diamond cubic Si (Fd-3m), B on Si's site next to Zn on Si's site, charge 0, spin 1/2, about Cs symmetry, nucleus: Si with 4 Si at 2.35 to 2.37 Å, 2.35 Å from the atom with the most spin, mean of 2 alike by PBEsol on HSE06 geometries (remark: the ground state is unsure; probably depends on the cell's size; the isotropic part lacks core polarization) -> ²⁹Si isotropic hf coupling (Axx + Ayy + Azz)/3 -4.98 MHz, ²⁹Si anisotropic HFCC A_aniso (A∥ = A_iso + 2A_aniso) -3.77 MHz
subsurface N_i in RuAl(100) (Al termination), weakest-bound of 7 N_ads per cell (9.8 nm⁻²) taken to its lowest-energy site with depth between 2.15 and 4.3 Å, the rest remaining N_ads by rev-vdW-DF2 -> perpendicular height of nitrogen measured from the outermost atoms of the clean surface -2.67 Å, distance between N and the closest Al atom 1.82 Å, distance between N and the closest Ru atom 2.15 Å, distance from N to its nearest N neighbor in the adlayer 4.34 Å, Bader effective charge of N -1.69 e